DFT results

ZnGaPS (R3m, No. 160), substitutional nitrogen impurity at the sulfur site, site fraction 1/7 by vdW-DF2 (remark: doubtful: it includes the strain energy of another functional's geometry) → substitution energy 2.56 eV
Co3NiFe4 (Im-3m, No. 229), substitutional zinc impurity at the nickel site, site fraction 1/4 by DFT-PBE → substitution energy 0.24 eV
InGaPAs (P3m1, No. 156), substitutional cadmium impurity at the indium site (next to 3 As and 1 P), site fraction 1/8 by DFT-r2SCAN (remark: doubtful: it includes the strain energy of another functional's geometry) → substitution energy 0.81 eV
TiMo2TaS8 (Pmm2), Cl substituting for S (next to 1 Mo and 2 Ti), 1 in 32 by PBE+D3(BJ) → substitution energy -0.88 eV
chalcopyrite MgSnAs2 (I-42d), Ga substituting for Sn, 1 in 8 by MACE-MPA-0 (machine-learned potential) → substitution energy -0.41 eV
BaCrO2 (P4/mmm, No. 123), substitutional indium impurity at the chromium site, site fraction 1/8 by DFT-PBE (remark: doubtful) → substitution energy 1.18 eV
La3CuGeSe7 (P6_3, No. 173), substitutional antimony impurity at the selenium site (site 1 of 3), site fraction 1/14 by PET-OMat-S (machine-learned potential) → substitution energy 2.36 eV
Cu3Se2 (Cmm2, No. 35), substitutional phosphorus impurity at the selenium site (8-fold site), site fraction 1/12 by DFT-PBEsol → substitution energy 0.30 eV
MoSiAs (P4/nmm, No. 129), substitutional antimony impurity at the silicon site, site fraction 1/8 by DFT-PBE → substitution energy 2.36 eV
Zn2HfO4 (I41/amd), N substituting for O, 1 in 16 by DFT (LDA) (remark: doubtful: it includes the strain energy of another functional's geometry) → substitution energy 4.85 eV
PtHgIn (P3m1, No. 156), substitutional cadmium impurity at the indium site (site 3 of 3), site fraction 1/12 by DFT-PBEsol → substitution energy 0.43 eV
HfZr3C4 (Pm-3m, No. 221), substitutional vanadium impurity at the zirconium site, site fraction 1/12 by SevenNet-l3i5 (machine-learned potential) → substitution energy 1.83 eV
CdAl2SO3 (R-3m, No. 166), substitutional indium impurity at the cadmium site, site fraction 1/4 by DFT (LDA) (remark: doubtful: it includes the strain energy of another functional's geometry) → substitution energy 0.25 eV
Ge3Si5 (Pmm2, No. 25), substitutional phosphorus impurity at the germanium site (site 2 of 2), (001)-oriented, in-plane biaxial strain of +1.5%, 1 of 12 sites doped by PET-OMAD-S (machine-learned potential) → substitution energy 0.15 eV
Mo4S3Se5 (P3m1, No. 156), substitutional phosphorus impurity at the sulfur site (site 3 of 3), site fraction 1/9 by PET-MAD-S 1.6+D3(BJ) (machine-learned potential) → substitution energy 1.45 eV
rock-salt SnP (Fm-3m, No. 225), substitutional cadmium impurity at the tin site, site fraction 1/16 by PET-OMat-S (machine-learned potential) → substitution energy 0.16 eV